First-principles data

Ti2PS2 in R-3m, Hf substituting for Ti, 1 in 14; rVV10; substitution energy -0.41 eV
SnTi$_{3}$ in Pm$\bar{3}$m, Mn incorporated on the Ti sublattice ($\mathrm{Mn_{Ti}}$), site fraction 1/24; PBEsol; density of states within about 0.4 eV of the Fermi level 1.449 states/eV per atom; spin polarisation near the Fermi level -0.21 %; net spin moment of the cell 3.471 μB; largest spin moment on one atom 3.057 μB
Sn$_{3}$Pd$_{2}$Y$_{3}$ in P$\bar{6}$2m; r2SCAN+SOC; density of states within about 0.2 eV of the Fermi level 0.491 states/eV per atom
CdO(10$\bar{1}$0) surface in P6$_{3}$/m, 19.7 Å thin film; TM; electron affinity 4.66 eV
SnAg$_{2}$Ba$_{5}$ in Fmmm, Zn incorporated on the Ag sublattice ($\mathrm{Zn_{Ag}}$), site fraction 1/8; HSE06; substitution energy 0.19 eV
MoLuO$_{4}$Cl in P$\bar{1}$; r2SCAN+SOC; volume 16.7 Å³/atom
Co$_{2}$CuTe$_{4}$ in I4$_{1}$/amd; r²SCAN; lattice constant a 7.573 Å; lattice constant c 10.69 Å
SnGe$_{4}$Si$_{9}$ in R3m, neutral missing Ge atom ($\mathrm{V_{Ge}}$) (next to 1 Si and 3 Sn), supercell of 42 atoms; r²SCAN; density of states within about 0.4 eV of the Fermi level 0.120 states/eV per atom
PdSrBa$_{2}$ in Immm, Cd incorporated on the Pd sublattice ($\mathrm{Cd_{Pd}}$), 20% Cd substitution; optB88-vdW; density of states within about 0.4 eV of the Fermi level 0.851 states/eV per atom
ZnCa$_{2}$NSb in P4/mmm, neutral missing Zn atom ($\mathrm{V_{Zn}}$), supercell of 30 atoms; v2-sregTM; density of states within about 0.4 eV of the Fermi level 0.246 states/eV per atom
Hf3Ti2Pt3 in P63/mcm; r²SCAN; density of states within about 0.4 eV of the Fermi level 0.802 states/eV per atom
Pd$_{3}$MoHf$_{4}$(110) surface in P4/mmm, 9.2 Å thin film; HSE12s; density of states within about 0.2 eV of the Fermi level 0.693 states/eV per atom